DFT results

GAM run on Au₂BiCu₂Sn in I4mm, tetragonal, nickel-on-gold substitution (Ni_Au) (next to 1 Au, 4 Bi, 4 Cu and 1 Sn), 1 out of 10 (remark: doubtful: it includes the strain energy of another functional's geometry) finished: substitution energy = 0.40 eV
DFT-PBEsol run on Al₃CoRhRu in P4mm, tetragonal, germanium-on-aluminum substitution (Ge_Al) (next to 4 Rh and 4 Ru), 1 out of 12 finished: density of states N(E) averaged over approximately EF ± 0.4 eV = 0.377 states/eV per atom
DFT-PBEsol run on Ag₄SbSn in P4/mmm, tetragonal, (110) facet, d_slab = 7.8 Å finished: density of states N(E) averaged over approximately EF ± 0.2 eV = 0.421 states/eV per atom
N12-SX run on BCuSe₂ in Pna2₁, orthorhombic, (010) facet, d_slab = 11.0 Å finished: calculated lowest direct bandgap = 2.789 eV
DFT-PBEsol run on BiMg₅ in P6̄2m, hexagonal, (101̄0) facet, d_slab = 19.2 Å finished: surface energy γ = 0.72 J m-2
SOGGA run on Al₂C₂TaTi₃ in P3m1, trigonal, silver-on-titanium substitution (Ag_Ti) (site 2 of 3), 1 out of 12 finished: density of states N(E) averaged over approximately EF ± 0.4 eV = 0.500 states/eV per atom
DFT-r2SCAN run on Y4AlSe2 in Cmcm, (010) surface, 13.2 Å film finished: average nearest-neighbor distance = 2.813 Å, slab thickness between the outermost nuclei = 11.98 Å, shortest interatomic distance = 2.730 Å
MS1 run on Ag6GaAl in P4/mmm finished: density of states N(E) averaged over approximately EF ± 0.4 eV = 0.285 states/eV per atom
DFT-HSE06 run on MgNi₂Si₂Y in P3̄m1, trigonal finished: calculated E_gap = 0.00 eV
DFT-HSE06 run on Nb₃Rh₇ in P1̄, triclinic, neutral nitrogen in an interstitial position (Nᵢ), 30-atom simulation cell, Nb-rich chemical potentials (remark: doubtful: it includes the strain energy of another functional's geometry) finished: defect formation enthalpy ΔHf = -0.16 eV
MACE-MPA-0 (machine-learned potential) run on BaPtZn3 in Cmc21 finished: atomic volume = 22.5 Å³/atom
r2SCAN+D3(BJ)-ATM run on pyrochlore-type lanthanum zirconate, zinc-on-zirconium substitution (Zn_Zr), 1 out of 8 finished: net μ_spin per cell = 2 μB, maximum atom-resolved spin moment = 0.271 μB
LAK run on O₁₅Sr₅Ta₄ in P3̄m1, trigonal (remark: doubtful: it includes the strain energy of another functional's geometry) finished: formation energy from the elements = -3.40 eV per atom
r2SCAN+SOC run on D019 Ti3Sn in P63/mmc, Ir substituting for Sn, 1 in 6 finished: density of states N(E) averaged over approximately EF ± 0.4 eV = 1.106 states/eV per atom
PET-MAD-S 1.6+D3(BJ) (machine-learned potential) run on Bi₂Po₃ in R3̄m, rhombohedral finished: formation energy from the elements = -0.10 eV per atom
vdW-DF3-opt2 run on Nb₂Ni₃Si Laves phase, (101̄0) facet, d_slab = 8.3 Å finished: density of states N(E) averaged over approximately EF ± 0.2 eV = 1.293 states/eV per atom